Computed values

Q: What does HSE give for the Si 2p3/2 core level of Ti2GeSi (P21/m)?
A: The binding energy from the Fermi level is 98.99 eV.